Calculated properties

r²SCAN+rVV10 predicts that Rb₂(N₃)Br (No. 127) has a mean electron mass of 0.76 m_e. r²SCAN+U predicts that Sr₂CaCu₆(BO₃)₆ (No. 5) has a volume of 12.0 Å³/atom. r²SCAN predicts that alpha-Ca(BH4)2 (Fddd) has a gap slope with pressure of -136 meV/GPa, a computed gap slope with log volume of 2.76 eV, a computed least direct gap slope with log volume of 2.76 eV and a hydrostatic bulk modulus of 20.3 GPa. r²SCAN predicts that Y₃PdCu₂Al₃ (No. 189) has a volume of 19.4 Å³/atom. r²SCAN gives Hf₂Zr₃Co₂ (No. 12) a shear modulus of 40.4 GPa, a Young's modulus of 108 GPa, a Poisson ratio of 0.34, a density of 9.24 g/cm³, a hydrostatic bulk modulus of 109 GPa and a universal anisotropy index of 0.83. r²SCAN+U predicts that CeCrTiO₆ (No. 102) has a nearest neighbours (Cr–O) of 1.89 Å, a nearest neighbours (Ti–O) of 1.94 Å and a nearest neighbours (Ce–O) of 2.16 Å. r²SCAN gives La₃Pd₂Ag₉ (No. 71) a unscreened plasma energy of free electrons of 3.49 eV, a least unscreened plasma energy over polarisations of 2.52 eV, a lowest plasmon of 9.12 eV, a plasmonic quality −ε1/ε2 at 633 nm of 0.50, a sunlight absorbed by an opaque piece of 38 % and a daylight through a 10 nm film of 39 %. r²SCAN predicts that CoFeSe₂ (No. 115) has a Curie Weiss temperature of -631 K. r²SCAN gives Mg2PdZnGa (P21/m) an electrons per atom (filled shells, Ga 4p) of 2.8 and a band centre from the Fermi level (filled shells, Ga 4p) of -3.29 eV. r²SCAN+rVV10 gives RhTe₅ (No. 65) an absorption of a small sphere in water (400 to 700 nm) of 16 μm²/μm³ and an absorption of a small sphere in water (700 to 1350 nm) of 2.7 μm²/μm³. r²SCAN predicts that Rb₂AuNpO₆ (No. 139) has a mean Bader charge (Rb) of 0.88 e, a mean Bader charge (Au) of 1.26 e, a mean Bader charge (Np) of 2.92 e and a mean Bader charge (O) of -0.99 e. r²SCAN+rVV10 gives α-lithium ditellurite an elastic constant (C11) of 60.3 GPa, an elastic constant (C12) of 16.1 GPa, an elastic constant (C13) of 37.8 GPa, an elastic constant (C22) of 41.5 GPa, an elastic constant (C23) of 25.5 GPa and an elastic constant (C33) of 92.3 GPa.